Calculated properties

hydroxylated α-cristobalite SiO2(101) (single silanols, 4.9 OH/nm²), N atom (in a molecule with no bond to the surface; bonded to 2 H and N; accepting an H bond from O) of intact adsorbed MeNHNH2, coverage 0.61 per nm² | r2SCAN ΔSCF on r2SCAN+rVV10 geometries (remark: its lab check passed, but had no case like this) | core-level N 1s binding energy (from the vacuum level of the adsorbate-free surface, calibrated to one measured line) 406.45 eV
alpha-aluminum oxide, (Hf_Al + N_O) complex, charge +1, spin 1/2, about C1 symmetry, nucleus: Al with 5 O at 1.81 to 2.04 Å and 1 N at 1.93 Å, 1.93 Å from the atom with the most spin | HSE06 hybrid DFT (remark: the isotropic part lacks core polarization) | isotropic ²⁷Al hyperfine coupling a -22.8 MHz | axial ²⁷Al hyperfine coupling b (A∥ = a + 2b) 1.33 MHz
reaction Rh(EtCp)(chd)* → Rh(cyclo[CH2CHCHCHCHCH])(EtCp)* + H* on Rh(111) precovered with 7.6 O per nm², 1.57 nm² cell, chd: 1,3-cyclohexadiene | RPBE//rev-vdW-DF2 (remark: the layer has a lower arrangement that the search missed; counts from the reactant's rearranged layer; the top may be too high, as its layer is in a higher form than the reactant's; the search may have missed a lower arrangement of the layer; any barrier to entering the layer is left out) | energy of the transition state relative to the gas-phase reactant 0.51 eV
wurtzite aluminum nitride (P63mc, hexagonal), (Ge_Al + Si_Al) complex, charge +1, spin 1/2, about Cs symmetry, nucleus: Al with 4 N at 1.88 to 1.90 Å, 6.21 Å from the atom with the most spin, mean of 2 alike | PBEsol on HSE06 geometries (remark: this charge is never the stable one) | quadrupole coupling eQVzz/h of ²⁷Al 1.82 MHz | net spin on the atom (in its Voronoi cell) 0.003 electrons
gas-phase oxidative addition IrCp(CO) + HBr → IrHCpBr(CO) | ωB97M-V//ωB97X-D3(BJ) (remark: this method missed its lab check on transition metals' reaction enthalpies; strong spin-orbit coupling is left out) | reaction enthalpy at 298 K -262.2 kJ/mol | Gibbs energy of reaction at 100 °C and 1 bar -202.0 kJ/mol | Gibbs energy of reaction at 200 °C and 1 bar -185.5 kJ/mol | Gibbs energy of reaction at 300 °C and 1 bar -169.0 kJ/mol | Gibbs energy of reaction at 400 °C and 1 bar -152.5 kJ/mol
CoCp2 adsorbed on Si(100)-(2×1), with one F on each dimer atom, coverage 0.85 per nm², intact | HSE06-D3//r2SCAN+rVV10 (remark: not checked against measurements; the program warned about an electronic state; the gap nearly closes, so it's sensitive to the cell and method) | adsorption energy (negative if bound) -0.75 eV
amorphous Ga-Zn oxide (Ga:Zn = 1:5), Zn atom (bonded to 4 O at 1.95 to 2.08 Å) (the lower in coupling of 2 such), defect-free, quenched sample 5 | r2SCAN with semicore states (remark: such values missed their lab check; a learned potential made the glass) | quadrupole coupling C_Q of ⁶⁷Zn 12.4 MHz
gas-phase reaction HfCl3I + HI → HfCl2I2 + HCl | transition-state theory with Eckart tunneling on ωB97M-V//ωB97X-D3(BJ) (remark: this method missed its lab check on rates) | log10 of the rate constant in cm³ molecule⁻¹ s⁻¹ (100 °C, high-pressure limit) -19.6 | log10 of the rate constant in cm³ molecule⁻¹ s⁻¹ (200 °C, high-pressure limit) -18.2 | log10 of the rate constant in cm³ molecule⁻¹ s⁻¹ (300 °C, high-pressure limit) -17.3 | log10 of the rate constant in cm³ molecule⁻¹ s⁻¹ (400 °C, high-pressure limit) -16.6
H2 adsorbed on the Al-terminated Al3Ta(110) surface pre-covered by 2.9 I nm⁻², 1.4 nm² cell | rev-vdW-DF2 | net Bader charge on the adsorbate -0.02 e | work function change on adsorption -0.01 eV | highest harmonic wavenumber of the adsorbate 4268 cm-1
gaseous P(SiH3)2, name: bis(silyl)phosphorus | binary-encounter-Bethe (BEB) theory on Hartree-Fock orbitals with an ωB97M-V threshold (remark: this method missed its lab check) | peak total electron-impact ionization cross section 12.7 Å²
hafnium diboride (HfB2) (P6/mmm, hexagonal), V_Hf–Cl complex | RPBE on rescaled r2SCAN geometries (remark: not checked against measurements) | log10 of the vacancies per host atom needed to trap half of the Cl (100 °C) -100.1 | log10 of the vacancies per host atom needed to trap half of the Cl (400 °C) -56.0 | log10 of the vacancies per host atom needed to trap half of the Cl (800 °C) -35.6
O vacancy near the interface of HfO2/SiO2 on the Si(110) substrate, 0.5 Å into the amorphous SiO2 from interface 1, the upper (110) face of Si against SiO2, total charge 0, reaction: Si-Si + H2O → Si-OH + H-Si | r2SCAN meta-GGA (remark: one path at one site in one model; more than one step, with one saddle converged; not checked against measurements) | energy of the transition state relative to the neutral site alone and H2O in the gas 2.84 eV
wurtzite gallium(III) nitride, (Mn_Ga + V_N) complex, charge -1, spin 2, about C1 symmetry, nucleus: Ga with 3 N at 1.96 to 2.00 Å, 2.82 Å from the atom with the most spin | HSE06 hybrid DFT (remark: may be spin-contaminated; the sign means little, as η is near 1) | quadrupole coupling eQVzz/h of ⁶⁹Ga -13.4 MHz | field-gradient asymmetry η 0.97
amorphous-phase InGaZnO4, reaction In-O + H2 → In-H + H-O of one molecule with one In-O bond, at one 2.18 Å bond picked as typical, with the attacked In bonded to 5 O, and the leaving O to 1 Ga, 1 Zn and 1 In at angles of 114° and 126° to the bond | transition-state theory on r2SCAN+rVV10 (remark: not checked against measurements; a learned potential made the glass; reducing the cations instead may be far more favourable; no tunnelling or back reaction) | log10 of the prefactor in s⁻¹ (including the zero-point term, 25 °C) 14.6 | log10 of the prefactor in s⁻¹ (including the zero-point term, 400 °C) 13.7 | log10 of the prefactor in s⁻¹ (including the zero-point term, 900 °C) 13.4
adsorbate-free MgO(100), ligand transfer O* + SOBr2 → O-SOBr* + Br*, which hands Br to a top Mg atom (originally bonded to 5 O), 1.41 nm² cell | transition-state theory on rev-vdW-DF2//r2SCAN+rVV10 (remark: not checked against measurements; the ligand ends on another atom) | log10 of the rate of crossing the barrier in s⁻¹ (from the gas at 1 Torr, per free site, 350 °C) 4.2 | log10 of the rate constant of crossing the barrier in s⁻¹ (from the adsorbed state, 150 °C) 5.1 | log10 of the rate constant of crossing the barrier in s⁻¹ (from the adsorbed state, 250 °C) 6.5 | log10 of the rate constant of crossing the barrier in s⁻¹ (from the adsorbed state, 350 °C) 7.5
an Al vacancy near the interface of pseudomorphic Al0.25Ga0.75N on GaN(0001), 1.0 Å into the Al0.25Ga0.75N from interface 2, the N face, (000-1), of GaN against Al0.25Ga0.75N, at a site bonded to 4 N | HSE06 hybrid DFT (remark: one site in one model; a metastable level; the defect moves or rebonds away from this site; this method missed its lab check) | transition level above valence band of GaN (+3/+2) 0.93 eV | transition level below conduction band of GaN (+3/+2) 2.28 eV | transition level above valence band of Al0.25Ga0.75N (+3/+2) 1.15 eV | transition level below conduction band of Al0.25Ga0.75N (+3/+2) 2.57 eV
hydroxylated m-HfO2(001) at a bridging OH coverage of 7.6 nm⁻², Hf atom (bonded to 4 N, and to 2 O of the surface) of intact adsorbed Hf(NMe2)4, coverage 0.95 per nm² | r2SCAN ΔSCF on r2SCAN+rVV10 geometries (remark: not checked against measurements; at best metastable, as a reacted form is lower; less sure for a transition metal in a compound) | core-level Hf 4f7/2 binding-energy shift (relative to Hf bonded to 4 N in gaseous Hf(NMe2)4) 0.64 eV | initial-state part of the Hf 4f7/2 shift (relative to Hf bonded to 4 N in gaseous Hf(NMe2)4) 1.58 eV | final-state (screening) part of the Hf 4f7/2 shift (relative to Hf bonded to 4 N in gaseous Hf(NMe2)4) -0.94 eV
the aqueous equilibrium [Pt(NH2OH)(H2O)3]²⁺ ⇌ [Pt(NH2OH)(OH)(H2O)2]⁺ + H⁺, ligand, in any protonation state: hydroxylamine | DLPNO-CCSD(T)/CBS//B3LYP-D4 plus ωB97M-V/SMD solvation with no outer waters and a literature proton hydration energy (remark: the same calculation in ωB97M-V/SMD missed its lab check; the method's mean absolute error on like measurements is 4.4 log units) | pKa at 25 °C -2.9
an O vacancy near the interface of amorphous Y2O3 on amorphous SiO2, 1.3 Å into the amorphous SiO2 from interface 1, at a site bonded to 2 Si + 1 Y | HSE06 hybrid DFT (remark: one site in one model; a metastable level; includes a wider rearrangement of the stack; not converged with the cell's size; this method missed its lab check; includes rebonding) | vertical level above valence band of amorphous Y2O3 (charge +1 to +2) 0.20 eV | relaxation energy after the vertical transition (charge +1 to +2) 2.63 eV | mass-weighted displacement ΔQ between the charge states (+2/+1) 9.1 amu^½ Å
amorphous In-Ga oxide (In:Ga = 3:1), O atom (bonded to 2 In and 1 Ga at 1.85 to 2.13 Å) (the higher in coupling of 2 such), defect-free, quenched sample 6 | LAK on r2SCAN geometries (remark: such values missed their lab check; a learned potential made the glass) | quadrupole coupling C_Q of ¹⁷O 4.92 MHz
gas-phase protolysis Cu(iPr-amd) + (CH3)3CNH2 → Cu((CH3)3CNH) + HiPr-amd, HiPr-amd: N,N'-diisopropylacetamidine, iPr-amd: N,N'-diisopropylacetamidinate | ωB97M-V//ωB97X-D3(BJ) | Eckart tunneling factor at the highest transition state (100 °C) 1 | Eckart tunneling factor at the highest transition state (200 °C) 1 | Eckart tunneling factor at the highest transition state (300 °C) 1 | Eckart tunneling factor at the highest transition state (400 °C) 1
amorphous 1:1:4 indium-gallium-zinc oxide, O atom (bonded to 1 In and 3 Zn at 1.96 to 2.17 Å), defect-free, quenched sample 6 | LAK on r2SCAN geometries (remark: such values missed their lab check; a learned potential made the glass; the sign means little, as η is near 1) | quadrupole coupling C_Q of ¹⁷O -2.29 MHz
Si2H6* on Si-terminated tetragonal WSi2(112) with Cl* preadsorbed at 8.0 nm⁻², 1.24 nm² cell | rev-vdW-DF2 (remark: this method missed its lab check on clean surfaces; the surface itself rearranges; the layer has a lower arrangement that the search missed; may include a further rebuilding of the surface) | adsorption energy (negative if bound) -0.32 eV | change in adsorption energy from the clean surface (positive if weaker) 0.07 eV
amorphous 2:3:1 indium-gallium-zinc oxide, O atom (neighbours Ga at 1.93 Å (which has 5 O), Zn at 1.98 Å (4 O), In at 2.14 Å (6 O); 3.54 Å from the defect) at an O vacancy with one H 2.0 Å away (charge -1; as H on metal; the missing O was bonded to 1 In and 2 Ga; the metals nearest to the vacant site are In at 1.5 Å, Ga at 2.0 Å, Ga at 2.6 Å, Zn at 3.3 Å and Ga at 3.4 Å) | r2SCAN ΔSCF (remark: not checked against measurements; a learned potential made the glass; it may ionize in a larger cell; metals trap two of the electrons, and in HSE06 such forms are almost never as stable as charge +1; without the cell's charged background, about 0.2 eV higher per unit of positive charge) | core-level O 1s binding-energy shift (relative to its element's mean in the defect-free film) -0.22 eV